First-principles data

[r2SCAN+rVV10] hexagonal Mg2PdGa3 intermetallic [P63/mmc], Cd_{Ga} defect, sublattice concentration 1/18: DOS near E_F (about ±0.4 eV) = 0.250 states/eV per atom
[AM05] Zr2RuPt3Si4 [P-4m2]: DOS near E_F (about ±0.4 eV) = 0.341 states/eV per atom
[r2SCAN+D3(BJ)] trigonal W3VS7Se [P3m1], Br_{Se} defect, sublattice concentration 1/4: DOS near E_F (about ±0.4 eV) = 0.168 states/eV per atom, electron spin polarization in an energy window around E_F = -38.57 %, total spin magnetic moment of the cell = 3.234 μB, largest atomic spin magnetic moment = 0.791 μB
[PBEsol] Ti2GaN [P63/mmc], Ag substituting for Ti, 1 in 16: DOS near E_F (about ±0.4 eV) = 0.405 states/eV per atom
[r2SCAN-L] tetragonal Bi2O2Te [I4/mmm]: DOS near E_F (about ±0.4 eV) = 0.048 states/eV per atom
[r2SCAN+D3(BJ)] rhombohedral Ti2PS2 [R-3m], Hf_{Ti} defect, sublattice concentration 1/14: DOS near E_F (about ±0.4 eV) = 0.417 states/eV per atom
[r2SCAN+SOC] cubic W3Mo5 intermetallic [Im-3m], neutral V_{Mo} defect (next to 8 Mo), 32-atom host supercell: DOS near E_F (about ±0.4 eV) = 0.524 states/eV per atom
[r2SCAN] Fe3Co2 [I4/mmm]: DOS near E_F (about ±0.4 eV) = 0.404 states/eV per atom, electron spin polarization in an energy window around E_F = -36.55 %, largest atomic spin magnetic moment = 3.066 μB
[PBEsol] orthorhombic Hf2BC3 [Imm2]: DOS near E_F (about ±0.4 eV) = 0.292 states/eV per atom
[BEEF-vdW] monoclinic Ca6PdAu5 intermetallic [C2/m], Sr_{Ca} defect (next to 6 Au and 2 Pd), sublattice concentration 1/18: DOS near E_F (about ±0.4 eV) = 0.580 states/eV per atom
[LDA (VWN)] anti-NiAs-type NbN, Re_{Nb} defect, sublattice concentration 1/18: DOS near E_F (about ±0.4 eV) = 0.207 states/eV per atom
[HSE06] CaMg2LaAg4 [R-3m], neutral La vacancy, 32-atom cell: DOS near E_F (about ±0.4 eV) = 0.457 states/eV per atom